r2SCAN+SOC predicts that a neutral Pd vacancy in V2Pd2C in R-3m (35-atom cell, from the pure elements) (remark: doubtful: it includes the strain energy of another functional's geometry) has a formation energy E_f of 2.11 eV.
r2SCAN+SOC gives a neutral gallium vacancy (V_Ga) (site 5 of 5) in trigonal InGa5N5Sb in P3m1, #156 (supercell size: 36 atoms, reference: pure elements) a formation energy E_f of 6.22 eV.
optB86b-vdW gives a neutral iridium-on-silicon antisite defect (Ir_Si) in rhombohedral Ca2Ir3Si in R-3m, #166 (supercell size: 24 atoms, reference: pure elements) (remark: doubtful: it includes the strain energy of another functional's geometry) a formation energy E_f of 1.18 eV.
r²SCAN predicts that a neutral zinc vacancy (V_Zn) (site 3 of 3) in monoclinic Mg2CdZn3O6 in Pm, #6 (supercell size: 24 atoms, reference: pure elements) has a formation energy E_f of 6.38 eV.